According to r²SCAN ΔSCF, the Si-C pair (Si_Zr–C_O) in monoclinic ZrO₂ (charge -2, on the O site with 4 Zr at 2.15 to 2.27 Å, atom: Zr with 6 O at 2.13 to 2.27 Å and 1 C at 2.25 Å, 2.3 Å from the defect) (remark: such values missed their lab check, which had only other elements) has a change in zirconium 3d binding energy from its perfect-crystal value of -1.24 eV, an initial-state Zr 3d binding-energy shift with respect to the pristine crystal of -0.92 eV and a final-state contribution to the Zr 3d core-level shift relative to the perfect crystal of -0.32 eV.

According to DFT-r2SCAN, polar orthorhombic (Pca21) ZrO2 with Sn on 25% of the cation sites (stress-free, one quasi-random Zr24Sn8O64 cell, lowest unconstrained path found for polarization reversal in 32 formula units) (remark: not checked against measurements; its saddle is one of uniform reversal) has a ferroelectric switching barrier of 1.1 meV per formula unit.

At the transition-state theory on HSE06-D3(BJ)//r²SCAN+rVV10 level, MoO2Br2 adsorbed on amorphous Ta2O5 with 4.7 OH per nm² (1.27 nm² cell) (remark: not checked against measurements; includes a surface proton's move; one patch of a glass that a learned potential made; the slab has a lower form) shows a kB T² d ln k_des/dT for molecular desorption at 250 °C of 1.65 eV, a log10[k_des,mol (s⁻¹)] at 150 °C of -1.1, a log10[k_des,mol (s⁻¹)] at 250 °C of 2.7, a log10[k_des,mol (s⁻¹)] at 350 °C of 5.2 and a log10[k_des,mol (s⁻¹)] at 450 °C of 7.0.

At the RPBE on r²SCAN geometries level, La at an Ta site in a-Ta₅₀Si₂₀N₃₀ (site average) (remark: not checked against measurements; a learned potential made the glass) shows a substitution energy relative to bulk La and bulk Ta of 0.76 eV.

At the LAK ΔSCF on r²SCAN geometries level, an In atom (with a share of the trapped electrons; neighbours O at 2.12, 2.13, 2.14 and 2.18 Å; nearest metal In at 3.08 Å; 1.67 Å from the defect) at an O vacancy (charge 0; the missing O was bonded to 2 In and 1 Ga; nearest metals In at 1.7 Å, In at 1.8 Å, Ga at 2.4 Å, Ga at 3.5 Å and In at 3.7 Å) in amorphous InGaZnO₄ quenched at 270 K/ps (remark: not checked against measurements; a learned potential made the glass; includes a lasting rearrangement of the glass) shows a core-electron binding energy shift ΔCEBE of In 3d from the In mean in the defect-free film of -0.21 eV.

According to r²SCAN+rVV10 on rescaled rev-vdW-DF2 geometries, Mg substituting for one Si atom at a depth of 1.4 Å in Si-terminated RhSi(011) (MnP structure) (indexed with b < a < c) (remark: the same calculation in rev-vdW-DF2 missed its lab check on pure metals) has an energy to replace one silicon atom with magnesium using the elemental solids as reservoirs of 1.82 eV and an E_seg (vs. equivalent site 4.2 Å deep, negative when this site is preferred) of 0.18 eV.

At the optB88-vdW//rev-vdW-DF2 level, the reaction Ru(cymene)(chd)* → Ru(cyclo[C(CH(CH2)(CH3))CHCHC(CH3)CHCH])(chd)* + H* on Ru(10-15) (chd: 1,3-cyclohexadiene, cymene: p-cymene) (remark: this method puts whole depositions too far uphill) shows an energy of reaction with all species adsorbed separately of 0.16 eV.

According to DFT-PBEsol, the band of the antisymmetric C-H stretch of CH3 bonded to N (the higher in wavenumber of 2 such; 2 modes per cell) at the reacting site after the step SiMe3(NMe2) → SiMe3* + NMe2* on clean silicon (100) surface with p(2×2) dimer buckling (slab model with a cell area of 1.2 nm²) (remark: not checked against measurements; the product may have lower forms) has an infrared intensity per cell for polarization perpendicular to the surface of 9.3 km/mol.

According to r²SCAN + T-matrix and Boltzmann transport, Se replacing N in AlN (BTE-RTA, T = 300 K, q = +1, n_def = 1e20 cm⁻³, carrier-phonon scattering not included) (remark: this method missed its lab check on dopants that give free carriers; the defect's scattering is probably a little low) has a frequency at which the cumulative κL reaches 50% of its total of 3.3 THz and a phonon mean-free-path threshold below which 50% of heat conduction occurs of 170 nm.

According to r²SCAN molecular dynamics, one impact of a neutral 25 eV Ar atom on amorphous SiO2 with 4.1 Si-CH3 per nm² (incident along the normal, aimed at a point 0.1 Å from the highest Si atom, on a line that passes 1.28 Å from H 1.7 Å above the top and 1.40 Å from C 0.8 Å above the top, slab at 0 K, depths below the host's highest atom, negative above it) (remark: one trajectory, not a mean; a learned potential made the glass) has a nearest-neighbor distance of the projectile at t = 1.2 fs of 2.99 angstrom, a nearest-neighbor distance of the projectile at t = 7.1 fs of 2.42 angstrom, a nearest-neighbor distance of the projectile at t = 13 fs of 1.97 angstrom, a nearest-neighbor distance of the projectile at t = 19.1 fs of 1.87 angstrom, a nearest-neighbor distance of the projectile at t = 25.5 fs of 2.06 angstrom and a nearest-neighbor distance of the projectile at t = 34.3 fs of 1.66 angstrom.

At the ωB97M-V/SMD//B3LYP-D4 with no outer waters level, aqueous-phase [Zn(HO₂)(H₂O)₅]+ (octahedral, singlet, ligand bound by 1 O, protonated at O; ligand, in any protonation state: peroxide) shows an ε_HOMO of -9.306 eV, a lowest unoccupied molecular orbital (LUMO) energy (state may be diffuse) of 0.501 eV, an implicit-solvent free energy of solvation of -355.2 kJ/mol and a μ (center-of-mass origin) of 7.59 D.

According to rev-vdW-DF2//r²SCAN+rVV10, the reaction C4H9S* → C4H8 + S* + H* at a full inhibitor layer of butanethiol (bound by BuSH + OH* → C4H9S* + H2O; 3.3 per nm²) on amorphous HfO₂ surface with an OH density of 6.7 nm⁻² (1.19 nm² periodic slab model) (remark: r2SCAN+rVV10 missed its lab check on layers' densities and losses; one patch of a glass that a learned potential made) has an energy barrier of 2.03 eV, a ΔEr (products adsorbed on the surface) of 1.10 eV, an overall reaction energy to the desorbed, non-interacting products of 1.78 eV and a by-product desorption energy of 0.68 eV.